Calculated properties

crystal & symmetry & case & method & remark & result \\
\hline
cubic RuFeCoGa & No. 216 & - & hybrid DFT (HSE06) & - & DOS within ~0.4 eV of E$_{F}$ 0.482 states/eV per atom; near-E$_{F}$ spin polarization -38.26 %; largest atomic spin magnetic moment 3.286 Bohr magnetons \\
Sr2AlNbO6 & Fm-3m & - & DFT (r2SCAN) & - & mean atomic volume 11.8 Å^3/atom \\
tetragonal Ni$_{2}$V$_{2}$Si$_{3}$Ge & No. 99 & - & WC & - & formation energy per atom -0.27 eV per atom \\
cubic SrCu$_{3}$Ge$_{4}$O$_{12}$ & No. 204 & - & vdW-DF2 & - & magnetic moment per atom 0.15 μB/atom \\
trigonal In$_{2}$ZrF$_{6}$ & No. 162 & at 3 GPa & r²SCAN+rVV10 & - & calculated band gap 1.96 eV \\
monoclinic Mo$_{6}$C$_{5}$ & No. 12 & keeping the Nb$_{6}$C$_{5}$ lattice & DFT (PBEsol) & - & DOS within ~0.4 eV of E$_{F}$ 0.620 states/eV per atom; isotropic shear modulus μ (Hill approximation) 79.37 GPa; Young's modulus (Voigt–Reuss–Hill average) 201.3 GPa; Hill-averaged Poisson ratio 0.268; longitudinal wave speed c$_{L}$ in a polycrystal 5.587 km s⁻¹; transverse sound velocity v$_{t}$ of the polycrystalline aggregate 3.144 km s⁻¹ \\
orthorhombic Cr$_{3}$P$_{4}$ & No. 71 & - & PBEsol+DMFT & - & maximum long-time d-shell magnetic moment in the paramagnetic phase 0.381 Bohr magnetons; largest equal-time local magnetic moment of any d shell 1.958 Bohr magnetons; quasi-particle mass in units of the bare band mass 1.262 \\
monoclinic Sn$_{4}$GeSiC$_{2}$ & No. 6 & at 8 GPa & DFT (r2SCAN) & - & longest Sn bond length in the first coordination shell 2.762 angstrom; volumetric strain -10.41 % \\
orthorhombic Ni$_{4}$CuAl$_{3}$ & No. 47 & - & vdW-DF-cx & - & formation energy per atom -0.51 eV per atom \\
NbMoS$_{4}$ & - & 2D sheet & DFT (PBEsol) & - & workfunction 6.04 eV \\
tetragonal W$_{2}$RuPt & No. 123 & - & DFT-LDA & doubtful & DOS within ~0.2 eV of E$_{F}$ 0.471 states/eV per atom \\
rhombohedral CsIn$_{4}$I$_{5}$ & No. 166 & - & PET-OMat-S (machine-learned potential) & - & lowest zone-center optical phonon frequency (negative if imaginary) 20.56 cm-1 \\
cubic Lu$_{2}$Ni$_{2}$O$_{7}$ & No. 227 & - & hybrid DFT (HSE06) & - & calculated band gap 1.92 eV \\
trigonal Ba$_{3}$Mg$_{2}$Cu$_{2}$As$_{4}$ & No. 164 & - & optB88-vdW & - & mean atomic volume 26.1 Å^3/atom \\
rhombohedral COSe & No. 160 & +3% (10-10) biaxial strain & HSE06+D3 & doubtful & reciprocal of the direction-averaged inverse hole effective mass 2.781 m0 \\
triclinic NbVB$_{2}$ & No. 2 & - & DFT (r2SCAN) & - & calculated density 6.681 g/cc; mean distance to the closest neighbouring atom 2.053 angstrom; unit cell dimension a 5.437 angstrom; unit-cell edge length b 5.452 angstrom; unit cell dimension c 6.365 angstrom \\
tetragonal VNi & No. 123 & - & DFT (r2SCAN) & - & DOS within ~0.2 eV of E$_{F}$ 0.882 states/eV per atom; mean Fermi speed 3.774 10⁵ m/s \\
rhombohedral NbNi$_{3}$ & No. 166 & - & DFT (r2SCAN) & - & calculated density 9.252 g/cc; mean distance to the closest neighbouring atom 2.511 angstrom; unit cell dimension a 5.093 angstrom; unit cell dimension c 19.35 angstrom; minimum nearest-neighbour distance for Ni 2.474 angstrom \\
triclinic C$_{7}$H$_{8}$O$_{2}$Te & No. 2 & - & r²SCAN+D3(BJ) & - & formation energy per atom -0.18 eV per atom \\
Ta2W3Al2 & R-3m & - & DFT-LDA & - & DOS within ~0.2 eV of E$_{F}$ 0.654 states/eV per atom \\
CaSO & Imm2 & - & evGW0@r²SCAN & - & calculated minimum vertical band gap 4.402 eV \\
trigonal WNb$_{3}$C$_{2}$N$_{2}$ & No. 156 & - & DFT (PBEsol) & without LO-TO splitting & top zone-centre optical mode 725 cm-1 \\
trigonal BaLaO$_{6}$I & No. 149 & - & SevenNet-0 (machine-learned potential) & - & K$_{0}$ 66 GPa \\
CdCu₂GeSeS₃ & Cm & Cm ordering, 67% unlike pairs & MACE-MPA-0 (machine-learned potential) & - & mean atomic volume 21.2 Å^3/atom \\